First-principles data

Nb2Ti2C3 (R-3m) / HSE06 / DOS within ~0.2 eV of E_F 0.323 states/eV per atom
Pt3MoSi2 (P4/mmm) / r²SCAN-L / DOS within ~0.2 eV of E_F 0.664 states/eV per atom
Ti5Co4Al (P4/mmm), -3% biaxial strain in the (110) plane, other dimensions held / r2SCAN (remark: doubtful) / DOS within ~0.2 eV of E_F 0.672 states/eV per atom / spin polarisation near the Fermi level 43.10 %
Ru2VTi3Si4 (Amm2) / PBEsol / DOS within ~0.2 eV of E_F 0.772 states/eV per atom / maximum local spin moment 0.001 μ_B
PbGe9 (I-4m2), +0.5% biaxial strain in the (100) plane / optPBE-vdW / DOS within ~0.2 eV of E_F 0.087 states/eV per atom
TaTi2S2Se4 (Cm), -1% biaxial strain in the (001) plane / BEEF-vdW / DOS within ~0.2 eV of E_F 0.441 states/eV per atom
BiSn3 (I-42d) / r²SCAN+rVV10 / DOS within ~0.2 eV of E_F 0.460 states/eV per atom
Ga2MgSrBaSb4 (Cm), fixed BaSrMgGa2As4 cell / PBEsol / DOS within ~0.2 eV of E_F 0.330 states/eV per atom